Within r2SCAN, an O vacancy (charge +1; the missing O was bonded to 1 In, 2 Ga and 1 Zn; nearest metals Ga at 2.0 Å, In at 2.4 Å, Ga at 2.5 Å, Ga at 2.8 Å and Zn at 2.9 Å) in InGaZnO4 in the amorphous phase (remark: not checked against measurements; a learned potential made the glass; it may ionize in a larger cell; this form is never the stable one in HSE06) is found to have an overall ESR hyperfine broadening from In, Ga and H nuclei (standard deviation σ) of 95.4 mT, a second-moment width √M2 of the full In, Ga and H ESR hyperfine envelope omitting the nucleus with the largest share of M2 of 29.6 mT and a participation ratio (PR) of the spin density as a fraction of a roughly 170-atom cell of 0.039.